Computed values

Compound  Space group  Case  Functional  Remark  Result
the fourth transition state in the aqueous cleavage of the Si-N bond of Si(OH)F2-NHSiH3 (a cluster model of silicon nitride) by HF2⁻ with NH4⁺  -  3 further explicit waters, etchant at 1 mol/L, its parts already together, associative path; at this point: Si-N breaks and H transfer  ωB97M-V/SMD//B3LYP-D4  -  Si-N Wiberg bond order (bond to the leaving group) 0.07; intrinsic atomic orbital partial charge on the central silicon atom 1.99 e; IAO partial charge of the leaving nitrogen atom -1.00 e
perovskite KTaO3 with 4 Na for K in 8 formula units  -  one quasi-random cell, stress-free, space group Pmm2  DD-PBE0 on r2SCAN+rVV10 geometries  not checked against measurements; functionals give different space groups  calculated band gap E$_{g}$ 3.9 eV
hydroxylated rutile SnO$_{2}$ (110) surface with terminal and bridging OH densities of 4.7 and 4.7 nm⁻² respectively  -  reaction O-H* + SnH4 → O-SnH3* + H2 (first ligand exchange), periodic surface cell, 1.29 nm²  transition-state theory on rev-vdW-DF2//r2SCAN+rVV10  r2SCAN+rVV10 missed its lab check on barriers; sensitive to the slab's thickness  log10 of the reaction rate per free site in s⁻¹ from the gas at 1 Torr and 100 °C -7.9; log10 of the reaction rate per free site in s⁻¹ from the gas at 1 Torr and 200 °C -5.8; log10 of the reaction rate per free site in s⁻¹ from the gas at 1 Torr and 300 °C -4.4; log10 of the reaction rate per free site in s⁻¹ from the gas at 1 Torr and 400 °C -3.4; base-10 logarithm of the rate constant (s⁻¹) at 100 °C, with the adsorbed state as the initial state -0.6; base-10 logarithm of the rate constant (s⁻¹) at 200 °C, with the adsorbed state as the initial state 2.0
Ir(111) with a quarter monolayer of O adsorbed at fcc hollows in a (2×2) pattern  -  C atom (bonded to 3 H and C) of intact adsorbed (1,3-cyclohexadiene)(methylcyclopentadienyl)iridium, surface coverage 0.98 nm⁻²  r2SCAN on r2SCAN+rVV10 geometries  partly dissociated, with a bond stretched by over 18%; a bond of the surface opens  extra electrons in the adsorbate's Bader volumes with the core hole relative to the ground state (overestimate of charge transfer) 0.67
α-cristobalite SiO$_{2}$(101) with a single-silanol density of 4.9 nm⁻²  -  loss peak (mostly the O-H stretch of weakly hydrogen-bonded OH bonded to Si) in the infrared difference spectrum (after less before, reacting groups only, field normal to the surface, 20 cm-1 line width) of the step La-O-H* + Hf(NMe2)4 → La-O-Hf(NMe2)3* + HNMe2 (earlier: LaCp3 binds at O-H and loses Cp as CpH, then H2O replaces the grafted group's Cp with OH, releasing CpH (twice)), supercell cross-section 1.6 nm²  r2SCAN+rVV10  such values missed their lab check in r2SCAN+rVV10; other bonds also changed, which the equation doesn't show; the product may have lower forms  harmonic wavenumber 3771 cm-1
amorphous indium magnesium zinc oxide (In:Mg:Zn = 3:1:2 in atomic ratio) with interstitial hydrogen  -  -  HSE06 (relaxed in HSE06)  a learned potential made the glass; not checked against measurements  SD over sites of the lowest one-hop proton transfer barrier to another O, charge state +1 0.23 eV
nickel monoaluminide  Pm-3m  vacancy-assisted tin migration, from substitutional Sn on the Ni sublattice plus an Ni vacancy, the most stable pair having Sn on an Al site  PBEsol on r2SCAN geometries  not checked against measurements; an upper bound; activation energies built on it missed their lab check  3D migration barrier 2.55 eV; peak energy of the highest impurity–vacancy exchange step, measured from the most strongly bound impurity–vacancy pair 1.33 eV
Mo((CH3)3CN)2(N(CH3)2)2 adsorbed on Mo(110) precovered with 5.7 CH3 per nm²  -  1.75 nm² cell  rev-vdW-DF2  this method missed its lab check on clean surfaces; it binds differently on the clean surface  adsorption energy relative to that on the clean surface (positive = destabilized) 3.85 eV
hydroxylated α-Al$_{2}$O$_{3}$(0001) (15.3 bridging OH/nm²)  -  N atom (in a molecule with no bond to the surface; bonded to 2 C and Ta; N-C 1.45 Å, N-Ta 1.98 Å) of intact adsorbed Ta(NMe2)5, surface coverage 0.73 nm⁻²  r2SCAN+rVV10  -  z − z(top heavy atom of the adsorbate-free surface) 6.6 Å
amorphous In-Ga oxide (In:Ga = 2:1)  -  O atom (bonded to 3 In and 1 Ga; 2.99 Å from the defect) at interstitial H (charge -1; as a hydroxyl; nearest metals In at 2.4 Å, Ga at 2.4 Å, In at 2.6 Å, In at 2.6 Å and In at 3.1 Å)  HSE06 on r2SCAN geometries  such values missed their lab check; a learned potential made the glass; metals trap two of the electrons, and in HSE06 such forms are almost never as stable as charge +1; includes a lasting rearrangement of the glass  C_Q (e²qQ/h) of ¹⁷O -2.14 MHz
unpassivated MgO(100) surface  -  reaction MgCl2(en)* + 2 H* (on O) → Mg vacancy holding 2 H + MgCl2(en)(g) (en = ethylenediamine) at a top Mg atom (originally bonded to 5 O), 1.41 nm^2 surface supercell  RPBE//r2SCAN+rVV10  not checked against measurements; a state may be metastable  desorption energy of the etching product 0.82 eV
dissociation of adsorbed PF into adsorbed F and P on Si-terminated Mo$_{5}$Si$_{3}$(110)  -  -  optB88-vdW//rev-vdW-DF2  the same calculation in rev-vdW-DF2 missed its lab check  activation barrier relative to the adsorbed reactant 0.18 eV
F migration (outward) at IrSi(011) (Si termination)  -  axes b < a < c, weakest-bound atom of a 5.1 F atoms/nm² adlayer (4 per cell), rest left on the surface, from its most stable site within 2.15 Å below the surface to its most stable surface site  BEEF-vdW on rescaled rev-vdW-DF2 geometries  not checked against measurements; a host atom moved far off its site; a lower route may have been missed  effective barrier for the overall process, ZPE not included 1.63 eV
Ga/Cl co-substituted rutile TiO$_{2}$ (1 Ti-site Ga and 1 O-site Cl per 16 f.u.)  -  space group Cm, lowest-energy configuration sampled, fully relaxed at zero pressure, a ≤ b in the parent rutile frame  GGA-PBEsol  not checked against measurements; the rutile cell can't hold a distortion that may lower it  cell length a 4.645 Å; unit-cell dimension b 4.645 Å; unit-cell edge length c 2.952 Å; cell volume per formula unit 31.83 Å³; max. cell-angle deviation from 90° 2.0 degrees
the aqueous cleavage of the Si-Si bond of SiH(SiH3)2-SiH3 (a cluster model of silicon) by F⁻  -  1 further explicit water, etchant at 1 mol/L, associative path  ωB97M-V/C-PCM//B3LYP-D4  this method missed its lab check; with so few waters the separated reactants lie too high, so the etchant seems too reactive  G(reactant complex) − G(separated reactants) at 25 °C 18.5 kJ mol⁻¹; free energy of intermediate 1 (adduct) at 25 °C with respect to the separated reactants 11.7 kJ mol⁻¹; ΔG(TS2, Si–Si cleavage) vs. separated reactants at 25 °C 70.1 kJ mol⁻¹; relative Gibbs energy ΔG of INT2 (bond cleaved, incoming group bound to the central atom, 25 °C, separated reactants as zero) 60.2 kJ mol⁻¹; Gibbs free energy of TS3 (Si–O bond formation with H transfer) relative to the separated reactants at 25 °C 63.1 kJ mol⁻¹; G$_{rel}$ of the product complex (25 °C, reference: infinitely separated reactants) -48.9 kJ mol⁻¹
SiCl$_{4}$* → SiCl$_{3}$* + Cl* on Rh(100)  -  -  harmonic transition-state theory on RPBE//rev-vdW-DF2  the saddle is mainly another motion than the bond's breaking; further bonds break past the saddle; the reactant is unbound in this method, so this means little  log10(k$_{f}$/s⁻¹) at 200 °C 8.9; log10(k$_{f}$/s⁻¹) at 300 °C 9.5; log10(k$_{f}$/s⁻¹) at 400 °C 9.9
amorphous indium gallium zinc oxide with an atomic ratio of In:Ga:Zn = 10:1:1  -  In atom (bonded to 6 O; 3.30 Å from the defect) at interstitial H (charge -1; as H on metal; nearest metals Ga at 1.6 Å, In at 2.9 Å, In at 3.1 Å, Zn at 3.2 Å and In at 3.3 Å)  HSE06 on r2SCAN geometries  such values missed their lab check, which had only other elements; a learned potential made the glass; the structure isn't a minimum in HSE06; usually not the lowest form at this charge  ¹¹⁵In quadrupolar coupling constant C_Q -229 MHz
bare (10-10) facet of AlN  -  band of the antisymmetric C-H stretch of CH3 bonded to N (mixed with the C-H stretch of CH3 bonded to N; the 2nd highest in wavenumber of 3 such; 7 modes per cell) at the reacting site after the step Hf(NMe2)4 → Hf(NMe2)3* + NMe2*, supercell cross-section 0.9 nm²  rev-vdW-DF2  not checked against measurements; the product may have lower forms  I$_{IR}$ per cell (E ⊥ surface) 58 km/mol
ZB gallium(III) arsenide  -  complex formed by an arsenic antisite on the gallium site and a zinc-on-gallium substitution, ground-state configuration in each charge state  r²SCAN  -  acceptor level (-1/0) above E$_{v}$ 0.81 eV; pressure coefficient of the (0/-1) charge transition level with respect to the valence band edge 22 meV/GPa; rate of change with pressure of E$_{C}$ − E$_{T}$ for the (0/-1) level 88 meV/GPa
beta-trisilicon tetranitride  P6$_{3}$/m  complex formed by an aluminum-on-silicon substitution and a vacancy on the nitrogen sublattice, 3-coordinate N site, mean N–Si bond length 1.74 Å, spin-only moments 1 μB (charge -1) and 0 μB (charge -2)  HISS  the pair isn't bound at some charges; such values missed their lab check  photoluminescence linewidth at 0 K for recombination of a conduction-band electron with the defect in charge state -1 0.60 eV; emission linewidth at 0 K for hole capture by the -2 charge state 0.60 eV
zinc-blende SiGe  F-43m  Co on Si's site, an ordered alloy, charge -1, spin 1, about Cs symmetry, nucleus: Ge with 3 Si at 2.39 to 2.41 Å and 1 Co at 2.41 Å, 2.41 Å from the atom with the most spin  r2SCAN on HSE06 geometries  -  site spin magnetisation (Voronoi-cell integration) -0.108 electrons
copper  Fm-3m  Os dissolved  RPBE on r2SCAN geometries  the same calculation in r2SCAN missed its lab check on differences between solutes  equilibrium E$_{a}$ for diffusion via vacancies, from the ground-state site 2.39 eV
rhombohedral Bi2Te3  R-3m  Sr on Bi's site  r2SCAN+rVV10 with HSE06 band edges + a hydrogenic model with r2SCAN's band mass  spin-orbit coupling matters here, and is left out; this method missed its lab check  acceptor level (-1/0) above E$_{v}$ 0.00 eV; acceptor level (-1/0) below E$_{c}$ 0.84 eV
Si3Ge (P-4m2) with Pb on 3.12% of the Ge sites (3.8×10²⁰ cm⁻³)  -  ordered alloy, periodic array of neutral dopants, at the undoped r2SCAN lattice, no spin-orbit coupling  HSE06 on r2SCAN geometries  not checked against measurements  impurity scattering potential for electrons (rms matrix element times cell volume) at q = 0.57 Å⁻¹ and 0.21 eV from the conduction band edge 15 eV Å³